Computed values

PBEsol+DMFT predicts that an As dopant on a Si site in vanadium manganese silicide V₃Mn₄Si [R3̄m, rhombohedral] (1/4 substitution) has a largest local d moment surviving at long times in the paramagnet of 0.310 μB and a highest instantaneous on-site magnetic moment of the d electrons of 1.927 μB.

PBEsol+DMFT gives a Fe dopant on a Pt site (site 2 of 4) in PtSeTe [P3m1, trigonal] (dopant: Fe, 25%) a largest local d moment surviving at long times in the paramagnet of 2.599 μB and a highest instantaneous on-site magnetic moment of the d electrons of 2.838 μB.

PBEsol+DMFT predicts that the titanium rhodium boride Ti₂Rh₆B [Fm3̄m, cubic] has a largest local d moment surviving at long times in the paramagnet of 0.086 μB and a highest instantaneous on-site magnetic moment of the d electrons of 1.549 μB.

PBEsol+DMFT gives a Cr dopant on an Y site (15-fold site) in yttrium silicide Y₅Si₃ [P6₃/mcm, hexagonal] (1/20 substitution) a largest local d moment surviving at long times in the paramagnet of 4.402 μB and a highest instantaneous on-site magnetic moment of the d electrons of 4.482 μB.

PBEsol+DMFT predicts that a Pd dopant on a Ru site in ruthenium boride Ru₂B₃ [P6₃/mmc, hexagonal] (dopant: Pd, 25%) has a largest local d moment surviving at long times in the paramagnet of 0.072 μB and a highest instantaneous on-site magnetic moment of the d electrons of 1.527 μB.

PBEsol+DMFT predicts that a neutral V vacancy in V2W3N5 [P-6m2] (40-atom cell) has a largest local d moment surviving at long times in the paramagnet of 0.504 μB and a highest instantaneous on-site magnetic moment of the d electrons of 1.756 μB.

PBEsol+DMFT predicts that ZrTiN [Pmmn] has a largest local d moment surviving at long times in the paramagnet of 0.054 μB and a highest instantaneous on-site magnetic moment of the d electrons of 1.464 μB.

PBEsol+DMFT predicts that the (100) surface plane of gadolinium chromium silicide GdCr₂Si₂ [I4/mmm, tetragonal] (5.7 Å thick) has a largest local d moment surviving at long times in the paramagnet of 3.152 μB and a highest instantaneous on-site magnetic moment of the d electrons of 3.489 μB.